We ran PBEsol0 on GeC in P3m1 (-3% biaxial strain in the (0001) plane) and found that its computed smallest direct gap is 5.187 eV.
We ran GW (G₀W₀@PBE) on trigonal GeSi₃ in P3m1 (+2.4% biaxial strain in the (0001) plane, other dimensions held) and found that its computed smallest direct gap is 0.804 eV.
When tetragonal Cd₂SeTe in P-4m2 is calculated with PBE0, the computed smallest direct gap is 1.829 eV.
We ran mBJ on W3MoSe8 in Pmm2 and found that its computed smallest direct gap is 1.185 eV.
We ran PBE on wurtzite AlAs in P63mc (on the lattice of GaAs) and found that its computed smallest direct gap is 1.824 eV. In the lab, unstrained AlAs (zincblende, F-43m) shows a smallest direct gap of 3.14 eV (300 K, transmission).
We ran LDA on Na3ZnCl5 in I4/mcm and found that its computed smallest direct gap is 3.611 eV.
When gamma-magnesium hydride (+1% biaxial strain in the (001) plane) is calculated with HSE06, the computed smallest direct gap is 4.841 eV.
When tetragonal germanium disulfide in I-42d is calculated with B3PW91, the computed smallest direct gap is 3.885 eV.